{"compound": "bond-breaking step CH3CH(CH3)OH* → CH3C(CH3)OH* + H* on fluorine-precovered molybdenum (110), 10.7 F nm⁻²", "system": "1.12 nm² cell", "method": "rev-vdW-DF2", "remark": "this method missed its lab check on clean surfaces' barriers; the layer has a lower arrangement that the search missed; the barrier may be too high, as the path starts above the reactants' lowest state; the barrier may be too low, as DFT didn't follow the whole path; any barrier to entering the layer is left out", "E_TS relative to the gas-phase reactant [eV]": 0.13}
{"compound": "amorphous phase of In-Ga-Zn-O with 2:3:1 cation stoichiometry", "system": "Ga atom (bonded to 5 O; 3.65 Å from the defect) at an O vacancy holding two H (charge +2; as one H on metal and a hydroxyl; the missing O was bonded to 1 In, 2 Ga and 1 Zn; nearest metals Ga at 1.8 Å, Ga at 2.3 Å, In at 2.4 Å, Zn at 2.8 Å and Ga at 3.4 Å)", "method": "r²SCAN", "remark": "such values missed their lab check; a learned potential made the glass", "⁷¹Ga quadrupolar coupling constant C_Q [MHz]": 10.0, "η_Q": 0.27}
{"compound": "zinc-blende gallium monoarsenide", "space_group": "F-43m", "system": "substitutional Sn impurity at the As site, charge +1, 2 unpaired electrons, no free-carrier scattering, 1e20 defects/cm³", "method": "PBEsol (partly with r²SCAN force constants) + T-matrix and Boltzmann transport", "remark": "the same calculation in r2SCAN missed its lab check on dopants that give free carriers; leaves out scattering by the defect's spin or reorientation; rough, as its electronic state depends on the k-points", "κ_L (300 K, defect mass perturbation only) [W/(m·K)]": 32.1}
{"compound": "anatase titanium(IV) oxide", "system": "substitutional Mg impurity at the Ti site next to H at an interstitial site, charge 0, spin 1/2, about Cs symmetry, nucleus: Ti with 6 O at 1.84 to 2.06 Å, 2.06 Å from the atom with the most spin, the lower in isotropic coupling's size of 2 such", "method": "r²SCAN on HSE06 geometries", "remark": "this charge is never the stable one", "⁴⁷Ti quadrupolar coupling constant [MHz]": 16.1, "integrated spin magnetization in the atom's Voronoi volume [electrons]": -0.025}
{"compound": "F interstitial in low-density amorphous InGaZnO4 (5.24 g/cm³)", "system": "charge -1, as a fluoride ion, with F bonded to In at 2.16 Å, In at 2.18 Å", "method": "r²SCAN", "remark": "a learned potential made the glass", "highest local vibrational mode frequency of the defect (harmonic, frozen host) [cm-1]": 353, "atoms-in-molecules (AIM) charge on that fluorine atom [e]": -0.80}
{"compound": "initially bare monoclinic WO3(001), after adsorbing 5.5 HCl per nm²", "system": "1.08 nm² cell", "method": "r²SCAN+rVV10", "average Bader charge, before surface modification, on surface O atoms that receive 3 added H [e]": -0.80, "mean net atomic charge (Bader) after modification, surface O with 3 added H neighbours [e]": -1.20}
{"compound": "oxygen-vacancy–hydrogen complex near the interface of amorphous-Al2O3-capped monolayer WSe2", "system": "1.7 Å into the amorphous Al2O3 from interface 1", "method": "HSE06+D3(BJ)", "remark": "one site in one model; not checked against measurements", "energy required to remove the H atom to a free neutral atom at fixed defect charge +1 [eV]": 3.74, "energy to remove the bound H as a free atom, with E_F at mid-gap in monolayer WSe2 [eV]": 2.78, "H binding energy vs. the free atom, positive when bound, E_F at the 1L-WSe2 CBM [eV]": 1.91}
{"compound": "HfSiO4", "space_group": "I41/amd", "system": "La on Hf's site next to Ti on Hf's site, charge +1, spin 1, about C1 symmetry, nucleus: Ti with 7 O at 1.91 to 2.10 Å, part of the defect, 3.03 Å from the atom with the most spin", "method": "HSE06", "remark": "not checked against measurements", "⁴⁷Ti quadrupolar coupling constant [MHz]": -14.3, "quadrupolar asymmetry parameter η_Q": 0.37}